K2SnO2 (P212121) was studied in r²SCAN, where its vibrational Helmholtz free energy at 50 K equals 40 meV/atom, its vibrational Helmholtz free energy at 100 K equals 35 meV/atom, its vibrational Helmholtz free energy at 200 K equals 17 meV/atom, its vibrational Helmholtz free energy at 298 K equals -11 meV/atom, its vibrational Helmholtz free energy at 600 K equals -139 meV/atom and its vibrational Helmholtz free energy at 1000 K equals -367 meV/atom.
Within r2SCAN+rVV10, orthorhombic AlBS₃ (Cmc2₁, #36) is found to have a vibrational Helmholtz free energy at 50 K of 65 meV/atom, a vibrational Helmholtz free energy at 100 K of 64 meV/atom, a vibrational Helmholtz free energy at 200 K of 56 meV/atom, a vibrational Helmholtz free energy at 298 K of 41 meV/atom, a vibrational Helmholtz free energy at 600 K of -42 meV/atom and a vibrational Helmholtz free energy at 1000 K of -208 meV/atom.
Within r²SCAN, monoclinic Ca₂Ru₃O₈ (calcium ruthenium oxide) (C2/m, #12) is found to have a vibrational Helmholtz free energy at 50 K of 67 meV/atom, a vibrational Helmholtz free energy at 100 K of 65 meV/atom, a vibrational Helmholtz free energy at 200 K of 57 meV/atom, a vibrational Helmholtz free energy at 298 K of 42 meV/atom, a vibrational Helmholtz free energy at 600 K of -41 meV/atom and a vibrational Helmholtz free energy at 1000 K of -207 meV/atom.
Within r²SCAN, Ba(PF6)F (P-1) is found to have a vibrational Helmholtz free energy at 50 K of 67 meV/atom, a vibrational Helmholtz free energy at 100 K of 64 meV/atom, a vibrational Helmholtz free energy at 200 K of 50 meV/atom, a vibrational Helmholtz free energy at 298 K of 30 meV/atom, a vibrational Helmholtz free energy at 600 K of -69 meV/atom and a vibrational Helmholtz free energy at 1000 K of -255 meV/atom.
monoclinic BaLa₂Te₅O₁₄ (C2/c, #15) was studied in r²SCAN, where its vibrational Helmholtz free energy at 50 K equals 57 meV/atom, its vibrational Helmholtz free energy at 100 K equals 54 meV/atom, its vibrational Helmholtz free energy at 200 K equals 39 meV/atom, its vibrational Helmholtz free energy at 298 K equals 17 meV/atom, its vibrational Helmholtz free energy at 600 K equals -90 meV/atom and its vibrational Helmholtz free energy at 1000 K equals -288 meV/atom.
monoclinic Rb₂H₃PO₈Se (Pc, #7) was studied in r²SCAN, where its vibrational Helmholtz free energy at 50 K equals 115 meV/atom, its vibrational Helmholtz free energy at 100 K equals 112 meV/atom, its vibrational Helmholtz free energy at 200 K equals 100 meV/atom, its vibrational Helmholtz free energy at 298 K equals 81 meV/atom, its vibrational Helmholtz free energy at 600 K equals -6 meV/atom and its vibrational Helmholtz free energy at 1000 K equals -168 meV/atom.
orthorhombic K₂CuNbS₄ (potassium copper niobium sulfide) (Fddd, #70) was studied in r2SCAN+rVV10, where its vibrational Helmholtz free energy at 50 K equals 34 meV/atom, its vibrational Helmholtz free energy at 100 K equals 29 meV/atom, its vibrational Helmholtz free energy at 200 K equals 8 meV/atom, its vibrational Helmholtz free energy at 298 K equals -23 meV/atom, its vibrational Helmholtz free energy at 600 K equals -161 meV/atom and its vibrational Helmholtz free energy at 1000 K equals -403 meV/atom.
CaTa2O6 (C2/m) was studied in r²SCAN, where its vibrational Helmholtz free energy at 50 K equals 69 meV/atom, its vibrational Helmholtz free energy at 100 K equals 67 meV/atom, its vibrational Helmholtz free energy at 200 K equals 57 meV/atom, its vibrational Helmholtz free energy at 298 K equals 40 meV/atom, its vibrational Helmholtz free energy at 600 K equals -48 meV/atom and its vibrational Helmholtz free energy at 1000 K equals -219 meV/atom.